Calculated properties

Calculations on Sc₃NiSi₃ [#12] with r2SCAN meta-GGA yield a cell volume per atom of 16.7 Å³/atom.
Calculations on LaAuZn [#62] with r2SCAN meta-GGA yield a compression modulus of 66 GPa.
With r2SCAN meta-GGA, we obtain for Ti₃Rh [#223] a ħω_p (intraband, unscreened) of 3.24 eV, a lowest plasmon frequency of 10.28 eV, a LSPR quality factor −ε′/ε″ (λ = 633 nm) of 0.48, a solar absorptance of an opaque sample of 36 %, a light transmittance τ_v of a 10 nm layer of 21 % and a mean ε2 over 800–2500 nm (interband only, no Drude term) of 57.
Calculations on Ba₃Mg₄Ga₄ [#71] with r2SCAN meta-GGA yield a cell volume per atom of 28.2 Å³/atom.